DFT results

Th2NiIr in P21/m
functional: r²SCAN
formation energy per atom: -0.76 eV per atom

Mn2Fe5Al in I4/mmm
functional: r²SCAN
formation energy per atom: -0.04 eV per atom

GdAg4Cd in F-43m
functional: r²SCAN
formation energy per atom: -0.20 eV per atom

Ce2ZnBi4 in P-4m2
functional: r²SCAN
formation energy per atom: -0.68 eV per atom